Computed values

| Formula | System | Functional | Remark | Result |
|---|---|---|---|---|
| freestanding Hf0.5Zr0.5O2 membrane with (100) faces and 7 cation layers, derived from the monoclinic P21/c polymorph | plane-by-plane Hf/Zr ordering, uncovered surfaces | r²SCAN+rVV10 | this method missed its lab check | (d_1,2 − d_bulk)/d_bulk for cation planes numbered from the face with higher E_vac -2.2 %; (d_2,3 − d_bulk)/d_bulk for cation planes numbered from the face with higher E_vac 0.2 %; (d_3,4 − d_bulk)/d_bulk for cation planes numbered from the face with higher E_vac -0.2 %; (d_4,5 − d_bulk)/d_bulk for cation planes numbered from the face with higher E_vac 0.0 %; (d_5,6 − d_bulk)/d_bulk for cation planes numbered from the face with higher E_vac -1.4 %; (d_6,7 − d_bulk)/d_bulk for cation planes numbered from the face with higher E_vac -2.0 % |
| nonpolar o-phase (Pbcn) HfO2 (010) film with 8 layers of metal ions and vacuum on both sides | indices based on a 4.9 × 5.7 × 5.2 Å unit cell, bare surfaces | r²SCAN+rVV10 | this method missed its lab check | relative change in interlayer spacing from the bulk value for cation layers 1 and 2 (layer 1 at the surface, mean of the two faces) -2.0 %; relative change in interlayer spacing from the bulk value for cation layers 2 and 3 (layer 1 at the surface, mean of the two faces) -0.4 %; relative change in interlayer spacing from the bulk value for cation layers 3 and 4 (layer 1 at the surface, mean of the two faces) -0.2 %; relative change in interlayer spacing from the bulk value for cation layers 4 and 5 (layer 1 at the surface, mean of the two faces) -0.1 % |
| a free-standing (101) film of 8 cation layers cut from polar orthorhombic (Pca21) ZrO2 | polar axis c, with 2 × (OH⁻ added on the positive face and H⁺ added on the negative face) per 37 Å² cell | r²SCAN+rVV10 | not checked against measurements; it may have no barrier to the lower form; only metastable | expansion (+) or contraction (−) of the 1–2 cation layer spacing relative to bulk (numbering starts at the face the polarization points toward) -9.9 %; expansion (+) or contraction (−) of the 2–3 cation layer spacing relative to bulk (numbering starts at the face the polarization points toward) 4.8 %; expansion (+) or contraction (−) of the 3–4 cation layer spacing relative to bulk (numbering starts at the face the polarization points toward) -6.3 %; expansion (+) or contraction (−) of the 4–5 cation layer spacing relative to bulk (numbering starts at the face the polarization points toward) 2.4 %; expansion (+) or contraction (−) of the 5–6 cation layer spacing relative to bulk (numbering starts at the face the polarization points toward) -6.9 %; expansion (+) or contraction (−) of the 6–7 cation layer spacing relative to bulk (numbering starts at the face the polarization points toward) 4.3 % |
| a free-standing (-201) film of 6 cation layers cut from β (C2/m) Ga2O3 | indexed on a 12.2 × 3.0 × 5.8 Å cell, 2×1 cell, with 6 H2O taken up on each face per 45 Å² cell | r²SCAN+rVV10 | not checked against measurements | relative change in interlayer spacing from the bulk value for cation layers 1 and 2 (layer 1 at the surface, mean of the two faces) -0.6 %; relative change in interlayer spacing from the bulk value for cation layers 2 and 3 (layer 1 at the surface, mean of the two faces) 0.7 %; relative change in interlayer spacing from the bulk value for cation layers 3 and 4 (layer 1 at the surface, mean of the two faces) 0.0 % |